DFT results

Formula & Space group & Method & Bulk elastic modulus [GPa] \\
\hline
Sc4NS & C2/m, No. 12 & PET-OMat-S (machine-learned potential) & 75 \\
K2LaO6I & Fm-3m & PBEsol & 113 \\
Mn2Fe4Co & R3m & MEAM (force field) & 169 \\
CoAu5 & P4/mmm, No. 123 & SevenNet-l3i5 (machine-learned potential) & 161 \\